First-principles data

MgNi2RhN (P4/mmm, tetragonal) | r2SCAN meta-GGA | width of the energy range where the principal components of Re ε differ in sign: 0.00 eV | mean ε2 over 800–2500 nm (interband only, no Drude term): 27
ThPt4Ge12 (Im-3, cubic) | r2SCAN meta-GGA | mean Bader basin volume V_Bader of Th: 23.6 Å³ | mean Bader basin volume V_Bader of Pt: 21.7 Å³ | mean Bader basin volume V_Bader of Ge: 17.5 Å³
TiCu5Zn2 (I4/mmm) | r2SCAN meta-GGA | real part of the dielectric constant at a wavelength of 633 nm: 3.1 | ε″(633 nm): 23
Fe3VSb2(PO4)6 (P1, triclinic) | r²SCAN+U shifted to the HSE06 gap | calculated onset–gap separation (E_onset − E_gap): 0.06 eV | absorption threshold for vertical transitions at α = 10 μm⁻¹: 4.32 eV | coefficient of direct absorption for 589 nm light: 0.00 per μm | limiting efficiency of a 0.5-micrometre-thick solar cell based on the direct absorption spectrum: 6.6 %